DFT-LDA predicts that zirconium on the hafnium site in Ca3HfPd4 (space group P4/mmm, No. 123) (1 in 4) (remark: doubtful: it includes the strain energy of another functional's geometry) has an energy of substitution of 0.08 eV.
PET-OMat-S (machine-learned potential) gives AlGaGe4Sb2 (space group I-4, No. 82) an atomic volume of 27.2 Å3/atom.
MS-PBEl predicts that Ta3Nb2 (space group I4/mmm) has a density of states within about 0.4 eV of the Fermi energy of 1.347 states/eV per atom.
DFT (r2SCAN) gives the (311) surface of antifluorite lithia (5.5 Å film) a valence band maximum below the vacuum level of 3.78 eV.
vdW-DF2 gives Ba3Hf2O9Zr (space group P-3m1, No. 164) a calculated widest DOS gap near the Fermi level EF of 3.474 eV and a calculated electronic gap between occupied and empty levels of 3.474 eV.
hybrid DFT (HSE06) gives the (10-10) surface of kotulskite (palladium monotelluride) (7.2 Å film) (remark: doubtful: it includes the strain energy of another functional's geometry) a surface energy σ of 0.34 J/m^2.
rMS-RPBEl gives Mg3Rh2RuSn3 (space group P-62m, No. 189) (remark: doubtful: it includes the strain energy of another functional's geometry) a formation energy of -0.40 eV per atom.
rMGGAC predicts that a sheet of CrS2 (space group R3m) (3 layers) has a direction-averaged hole mass mh (harmonic mean) of 1.845 m₀.